Compound; Symmetry; Case; Functional; Remark; Result
gaseous i-C4H10; -; name: isobutane; binary-encounter-Bethe (BEB) theory on G0W0 levels//ωB97X-D3(BJ); not checked against measurements; "rate coefficient for ionization by electron impact (Maxwell–Boltzmann distribution, k_BT_e = 2 eV) 1.5e-16 m³/s; rate coefficient for ionization by electron impact (Maxwell–Boltzmann distribution, k_BT_e = 3 eV) 1.7e-15 m³/s; rate coefficient for ionization by electron impact (Maxwell–Boltzmann distribution, k_BT_e = 5 eV) 1.3e-14 m³/s; rate coefficient for ionization by electron impact (Maxwell–Boltzmann distribution, k_BT_e = 10 eV) 7.8e-14 m³/s"
a shorted capacitor of polar (Pca21) Hf0.5Zr0.5O2 (001) on Ti-ended TiN(111) and under Al(111); -; 8 cation planes thick, ordered alloy, rock-salt TiN and fcc Al strained to fit the film, abrupt single-domain model, polarization counted from cubic fluorite, polarized toward the top interface; LDA on r2SCAN+rVV10 geometries; "not checked against measurements; the top electrode is strained by up to 6.9%; an electrode reconstructed"; electric field in the film perpendicular to the interfaces (positive in the polarisation direction) 3.5 MV/cm
2H-WS2 (P63/mmc) with C on 2.08% of the S sites (7.7×10²⁰ cm⁻³); -; bulk layered crystal, periodic array of neutral dopants, at the undoped r2SCAN+rVV10 lattice, no spin-orbit coupling; HSE06 on r2SCAN+rVV10 geometries; "not checked against measurements; the valence band edge is ill-defined"; "theoretical in-gap impurity band centroid above the valence band edge 0.73 eV; theoretical in-gap impurity band minimum (energy above the VBM) 0.71 eV; theoretical top of the impurity band in the band gap, measured from the valence band maximum 0.81 eV; fractional occupancy f of the in-gap impurity band 0.0 %; C site-projected character of the impurity band (IB) within the bandgap 22 %; in-gap IB weight on the NN atoms of C 11 %"
bare GaN(10-10); -; "band of the antisymmetric Ga-N stretch of N bonded to three Ga and Hf (mixed with the symmetric Hf-N stretch of N bonded to three Ga and Hf; the highest in wavenumber of 3 such; one mode per cell) at the reacting site after the step HfCl4 → HfCl3* + Cl*, 1.0 nm² cell"; DFT (PBEsol); "not checked against measurements; the product may have lower forms"; infrared intensity per cell for polarization perpendicular to the surface 26 km/mol
interstitial O in amorphous In-Ga-Zn oxide (In:Ga:Zn = 5:1:6); -; Fermi level at the conduction band minimum, against ½O2; r2SCAN meta-GGA; "a learned potential made the glass; not checked against measurements, and a related check on crystals missed"; standard deviation of the formation energy over sites, charge state -2 0.28 eV
the reaction Ru(acac)2(CO)2* → Ru(acac)2(CO)* + CO* on Ru(10-15) precovered with 5.9 NH per nm²; -; 1.69 nm² cell, acac: acetylacetonate; RPBE//rev-vdW-DF2; "the layer rearranges into a higher form than its reference, and a lower one may exist; the search may have missed a lower arrangement of the layer; the barrier may be far too high, as the top wasn't joined to the reactant; no saddle, as the path falls straight to the products"; maximum energy along the proposed reaction path, relative to the gas-phase reactant 1.35 eV
amorphous In-Ga-Zn oxide (In:Ga:Zn = 10:1:1); -; "In atom (bonded to 6 O; 3.84 Å from the defect) at an O vacancy holding one H (charge +1; as H on metal; the missing O was bonded to 3 In and 1 Zn; nearest metals In at 2.2 Å, In at 2.3 Å, Zn at 2.7 Å, In at 2.7 Å and Zn at 3.6 Å)"; LAK on r2SCAN geometries; "such values missed their lab check, which had only other elements; a learned potential made the glass"; ¹¹⁵In quadrupolar coupling constant C_Q -132 MHz
ordered Hf0.5Zr0.5O2; Pc; substitutional Ti on the Hf site adjacent to substitutional Y on the Hf site, polar orthorhombic phase, Hf and Zr in alternate (001) planes, charge 0, spin 1/2, about C1 symmetry, nucleus: Hf with 7 O at 2.09 to 2.21 Å, 2.13 Å from the atom with the most spin; PBEsol on HSE06 geometries; a lower, rearranged state exists; integrated spin magnetization in the atom's Voronoi volume -0.006 electrons